Calculated properties

compound; space group; system; functional; remark; result; expt.
W₂Mo₂S₅Se₃; -; two-dimensional structure, uniaxial strain of +1.2% in the sheet plane, transverse to the shortest primitive vector; GFN1-xTB (tight binding); -; "hole conductivity effective mass (directional harmonic mean) 1.407 m₀; total energy per atom referenced to zero strain 1.249 meV atom⁻¹; uniaxial membrane stress (negative in compression) 1.069 N/m"; -
CsRbH2; P4/mmm; -; GGA-PBE; -; "hole conductivity effective mass (directional harmonic mean) 0.504 m₀; VRH shear modulus G 7.42 GPa; Young's modulus (Voigt–Reuss–Hill average) 18.62 GPa; elastic stiffness coefficient c11 43.24 GPa; elastic stiffness coefficient c12 -2.86 GPa"; -
tetragonal Pb₂ZrTiO₆; P4/mmm, no. 123; at 5 GPa; r2SCAN+rVV10; -; hole conductivity effective mass (directional harmonic mean) 0.447 m₀; -
MgPbO2; Amm2; -; r²SCAN; -; hole conductivity effective mass (directional harmonic mean) 0.765 m₀; -
monoclinic ordered Ga₀.₆₂₅Al₀.₃₇₅N; Cm, no. 8; +2% strain applied along the [001] axis; GGA-PBEsol; -; "hole conductivity effective mass (directional harmonic mean) 0.549 m₀; total energy per atom referenced to zero strain 3.491 meV atom⁻¹; uniaxial stress (tension positive) 5.185 GPa"; -
cubic SrZrO₃; Pm-3m, no. 221; (111) in-plane biaxial strain of +3%; TPSS; -; hole conductivity effective mass (directional harmonic mean) 1.329 m₀; -
CsAgCl2; Cmcm; -; revPBE+D3(BJ); -; hole conductivity effective mass (directional harmonic mean) 1.423 m₀; -
rhombohedral MgB₂TiO₆; R-3, no. 148; -; GGA-PBEsol; doubtful; hole conductivity effective mass (directional harmonic mean) 1.861 m₀; -
monoclinic ordered W₀.₅Mo₀.₅S₂; C2/m, no. 12; -; r2SCAN+rVV10; -; hole conductivity effective mass (directional harmonic mean) 0.653 m₀; -
Al3PAs2; P63mc; -; GGA-PBEsol; -; hole conductivity effective mass (directional harmonic mean) 0.319 m₀; -
6H-SiC; -; (0001) in-plane biaxial strain of +2%; GFN1-xTB (tight binding); -; "hole conductivity effective mass (directional harmonic mean) 0.739 m₀; total energy per atom referenced to zero strain 13.35 meV atom⁻¹; ⟨σ∥⟩ (tension positive) 9.167 GPa"; SiC (6H, P63mc): hole mass = 1 m_e (p-type, Hall measurements)
monoclinic ordered Ga₀.₇₅Al₀.₂₅As; Cm, no. 8; +4.5% [001] uniaxial strain, lateral dimensions fixed; GGA-PBE; doubtful: the gap is so narrow that the bands may be inverted; hole conductivity effective mass (directional harmonic mean) 0.094 m₀; -